First-principles data

Formula	Space group	Functional	Formation energy [eV per atom]
BaGeP	P-6m2	r2SCAN-L	-0.65